Calculated properties

Compound  Symmetry  Method  Bulk modulus [GPa]
NbVO2  R-3m, No. 166  r2SCAN  224
RaMg2FeH8  P-3m1, No. 164  r2SCAN  54
Li2NiAl2O5  Cm  r2SCAN  176
La2Ir5B4  Fmmm, No. 69  r2SCAN  218
WBe2B2  I4/mmm  r2SCAN  252
CdSi2Te  P2221, No. 17  r2SCAN  53
LiAg3S2  Ibam, No. 72  r2SCAN+rVV10  43
ReSiB  I4mm, No. 107  r2SCAN  285
Y2Ir2In  P4/mbm  PBE  105
Eu2CdPb  Fm-3m, No. 225  r2SCAN  36
ZrBi  P63/mmc  r2SCAN  84
Cd2AuInTe4  I-42m, No. 121  r2SCAN+rVV10  47